DFT results

We ran HISS on Sr2ZnNBi in P21/m and found that its calculated band gap is 0.97 eV.